Calculated properties

Crystal, Symmetry, System, Functional, Remark, Net magnetic moment [μB per atom]
CaFe2S4, Imma, on the lattice of CaFe2Se4, GGA-PBE, -, 0.00
LiGaVO4, C2/c, -, PBE+U, -, 0.00
Mo2FeB2, P4/mbm, -, GGA-PBEsol, -, 0.35
TiBiFe2O6, R3, -, GGA-PBE, -, 0.01
GdMnInO4, I4mm, on the lattice of GdCuInO4, GGA-PBEsol, -, 1.49
MnWF6, R-3, -1.6% biaxial strain in the (0001) plane, PW91, -, 0.38
CdCl2-type nickelous chloride, R-3m, -, PBE+U, -, 0.67
Fe5Co2PdNi2, P4/mmm, -, GGA-PBEsol, -, 1.86
antiperovskite Fe3GaN, Pm-3m, spins ferromagnetic, r²SCAN, -, 1.24
perovskite rubidium trifluoromanganate, Pm-3m, +2.4% biaxial strain in the (001) plane, TPSS, -, 0.00
TiHf2NbO8, P2, -, GGA-PBE, -, 0.07
2H-barium manganese trioxide, P63/mmc, +2% biaxial strain in the (10-10) plane, GGA-PBEsol, not the ground state, 0.60
Cr2CoGa, Fm-3m, -, WC, -, 1.40
Ru2PtCuAl2, P-4m2, -, SCAN, -, 0.34
MnFe4Pt2Ni3, Pm, "+1% uniaxial strain along [010], other dimensions held", GGA-PBE, -, 1.72
NdS, Fm-3m, +2.4% uniaxial strain along [001], GGA-PBEsol, -, 1.84